First-principles data

Q: What does transition-state theory on r2SCAN+rVV10 give for the reaction SiH4(g) + H* → SiH3* + H2(g) (exchange with a surface group; the molecule's Si atom gives one of its own H atoms to the leaving group, and takes the surface's) at a surface Si atom on H-covered Si(001)-2×1 (2.36 nm² cell) (remark: not checked against measurements)?
A: The base-10 logarithm of the per-site rate (s⁻¹, per free site) of barrier crossing from the gas at 1 Torr and 400 °C is -11.2, the base-10 logarithm of the per-site rate (s⁻¹, per free site) of barrier crossing from the gas at 1 Torr and 600 °C is -7.3, the base-10 logarithm of the per-site rate (s⁻¹, per free site) of barrier crossing from the gas at 1 Torr and 800 °C is -4.8 and the base-10 logarithm of the per-site rate (s⁻¹, per free site) of barrier crossing from the gas at 1 Torr and 1000 °C is -3.0.

Q: What does transition-state theory on rev-vdW-DF2//r2SCAN+rVV10 give for the reaction O-Hf(NEtMe)3* + N2H4 → O-Hf(NEtMe)2(NHNH2)* + HNEtMe (co-reactant's ligand exchange; following O-H* + Hf(NEtMe)4 → O-Hf(NEtMe)3* + HNEtMe; the grafted Hf is bonded to one O and one OH of the surface) on hydroxylated (101) surface of α-cristobalite SiO2, 4.9 OH nm⁻², all single silanols (1.63 nm² cell) (remark: r2SCAN+rVV10 missed its lab check on barriers; a barrierless path may exist; a higher saddle may lie on the way; a lower path may exist)?
A: The base-10 logarithm of the per-site rate (s⁻¹, per free site) of barrier crossing from the gas at 1 Torr and 200 °C is -1.5, the base-10 logarithm of the per-site rate (s⁻¹, per free site) of barrier crossing from the gas at 1 Torr and 300 °C is -1.2, the base-10 logarithm of the per-site rate (s⁻¹, per free site) of barrier crossing from the gas at 1 Torr and 400 °C is -1.0, the log10[k(100 °C)/s⁻¹], starting from the adsorbed state is -2.6, the log10[k(200 °C)/s⁻¹], starting from the adsorbed state is 0.6 and the log10[k(300 °C)/s⁻¹], starting from the adsorbed state is 2.7.